defect chalcopyrite CdAl₂Te₄ (#82) | derived from HSE06, and from the study of doping limits (r2SCAN+rVV10, against HSE06's band edges) | energy difference between the n-type and p-type doping limits 1.57 eV
CuInSnSe₄ (#82) | derived from HSE06, and from the study of doping limits (r2SCAN+rVV10, against HSE06's band edges) | energy difference between the n-type and p-type doping limits 0.69 eV
stannite-type Cu₂CdSiTe₄ | derived from HSE06, and from the study of doping limits (r2SCAN, against HSE06's band edges) | energy difference between the n-type and p-type doping limits 0.67 eV
Hg₃BeTe₄ (#215) | derived from HSE06, and from the study of doping limits (r2SCAN+rVV10, against HSE06's band edges) | energy difference between the n-type and p-type doping limits 1.24 eV